DFT results

Q: What does r²SCAN+rVV10//rev-vdW-DF2 give for the surface reaction CH3C(O)CC(CH)O* + O* ⟶ CH2C(O)CC(CH)O* + OH* on the Mo(110) slab (remark: not checked against measurements)?
A: The ΔE_rxn (species adsorbed separately) is 1.10 eV.

Task: estimate the r²SCAN+rVV10//rev-vdW-DF2 result for the decomposition of CH3NH2* into CH2NH2* and H* over Si/Ti-terminated TiSi2(131) in the C54 phase (lattice constants ordered a < b < c) (remark: not checked against measurements).
Answer: ΔE_rxn (species adsorbed separately) 0.40 eV

Q: What does r²SCAN+rVV10//rev-vdW-DF2 give for the reaction Rh(cod)(Cp)* + O* → Rh(cyclo[CH2CH2CHCHCH2CHCHCH])(Cp)* + OH* on Rh(211) (cod: 1,5-cyclooctadiene) (remark: this method puts whole depositions too far uphill; the slab's lower magnetic state isn't used)?
A: The ΔE_rxn (species adsorbed separately) is -1.47 eV.

Task: estimate the optB88-vdW//rev-vdW-DF2 result for SiH3I(a) → SiH2I(a) + H(a) on the Cu(111) facet (remark: not checked against measurements).
Answer: ΔE_rxn (species adsorbed separately) -0.69 eV